Computed values

DFT (LDA) gives a (311) film of Au (about 9 Å thick, with Pt for the outermost Au) a mean density of states in a window of roughly ±0.2 eV centred on EF of 0.577 states/eV per atom.

DFT-PBE gives the (1 0 0) NiPtSi₂ surface [Pmn2₁, no. 31] (3.5 Å thick) a mean density of states in a window of roughly ±0.2 eV centred on EF of 0.608 states/eV per atom.

WC gives the (1 0 0) Co₂Si₂Zr surface [I4/mmm, no. 139] (5.6 Å thick) a mean density of states in a window of roughly ±0.2 eV centred on EF of 1.052 states/eV per atom.

DFT-PBEsol gives a (10-11)-oriented surface of dimolybdenum nitride (Mo₂N) [R-3m, no. 166] (4.9 Å thick) a mean density of states in a window of roughly ±0.2 eV centred on EF of 0.666 states/eV per atom.

DFT-PBEsol gives the (0 1 0) AgBiIn surface [Imm2, no. 44] (6.3 Å thick) a mean density of states in a window of roughly ±0.2 eV centred on EF of 0.521 states/eV per atom.

DFT (LDA) gives the (11-20) surface of Sn3C2Ge [P3m1] (5.6 Å film) a mean density of states in a window of roughly ±0.2 eV centred on EF of 0.450 states/eV per atom.

PBE+D3 predicts that a (1 1 0)-oriented surface of lanthanum hexaboride (LaB₆) [Pm-3m, no. 221] (14.7 Å thick) has a mean density of states in a window of roughly ±0.2 eV centred on EF of 0.192 states/eV per atom.

DFT-PBEsol predicts that a (001)-cut slab of tungsten (W) (t ≈ 8 Å, outermost W atoms replaced with Ag) has a mean density of states in a window of roughly ±0.2 eV centred on EF of 0.903 states/eV per atom.

DFT (LDA) predicts that CNNbTa [Cm, no. 8] has a mean density of states in a window of roughly ±0.2 eV centred on EF of 0.521 states/eV per atom and an average band velocity magnitude at EF of 3.372 10⁵ m/s.

DFT-PBE predicts that the (1 0 0) PtSi₂Ti surface [Pmn2₁, no. 31] (4.0 Å thick) has a mean density of states in a window of roughly ±0.2 eV centred on EF of 0.631 states/eV per atom.

optB88-vdW gives bcc iron [Im-3m, no. 229] a mean density of states in a window of roughly ±0.2 eV centred on EF of 0.984 states/eV per atom, an average band velocity magnitude at EF of 4.125 10⁵ m/s, a near-EF spin polarization of 42.29 % and a maximum atom-resolved spin moment of 2.082 Bohr magnetons. Measurements on it find an ordered moment of 2.22 μB (bcc, for Fe, polarised neutron diffraction).

DFT-PBE predicts that the (11-20) AgAu surface [R-3m, no. 166] (4.4 Å thick) has a mean density of states in a window of roughly ±0.2 eV centred on EF of 0.272 states/eV per atom.

DFT-PBE predicts that the (0 0 1) MoSi₆W₂ surface [Fmmm, no. 69] (20.4 Å thick) has a mean density of states in a window of roughly ±0.2 eV centred on EF of 0.304 states/eV per atom.

PW91 gives the (11-20) surface of PdAuAl4 [R-3m] (6.4 Å film) a mean density of states in a window of roughly ±0.2 eV centred on EF of 0.482 states/eV per atom.

DFT-PBE predicts that the (0 1 0) FeB-type titanium monosilicide surface (7.3 Å thick) has a mean density of states in a window of roughly ±0.2 eV centred on EF of 0.687 states/eV per atom.

DFT-PBEsol gives a (1 1 0)-oriented surface of titanium nitride (TiN) (9.0 Å thick) a mean density of states in a window of roughly ±0.2 eV centred on EF of 0.396 states/eV per atom.

vdW-DF-cx gives the (1 1 0) InN₂Y surface [P4/mmm, no. 123] (7.2 Å thick) (remark: doubtful) a mean density of states in a window of roughly ±0.2 eV centred on EF of 0.093 states/eV per atom.

rVV10 gives L12 In₃Y a mean density of states in a window of roughly ±0.2 eV centred on EF of 0.471 states/eV per atom.

DFT-r2SCAN gives the (11-20) surface of WC-type MoN [P-6m2] (7.1 Å film) a mean density of states in a window of roughly ±0.2 eV centred on EF of 0.581 states/eV per atom.

DFT (LDA) predicts that PdNi [R-3m] has a mean density of states in a window of roughly ±0.2 eV centred on EF of 1.761 states/eV per atom, an average band velocity magnitude at EF of 2.678 10⁵ m/s, a near-EF spin polarization of -73.99 % and a maximum atom-resolved spin moment of 0.790 Bohr magnetons.

DFT (LDA) gives a (1 1 0)-oriented surface of aluminum antimonide (AlSb) [Cmcm, no. 63] (8.4 Å thick) a mean density of states in a window of roughly ±0.2 eV centred on EF of 0.379 states/eV per atom.

DFT-r2SCAN predicts that Hf2Ta3C5 [Immm] has a mean density of states in a window of roughly ±0.2 eV centred on EF of 0.282 states/eV per atom.

RPBE predicts that a (1 0 1)-oriented surface of cupric oxide (CuO) [P4₂/mmc, no. 131] (5.1 Å thick) has a mean density of states in a window of roughly ±0.2 eV centred on EF of 0.700 states/eV per atom.

DFT-PBEsol predicts that the (10-10) C14 Mn₂Sc surface (12.6 Å thick) (remark: doubtful) has a mean density of states in a window of roughly ±0.2 eV centred on EF of 1.064 states/eV per atom.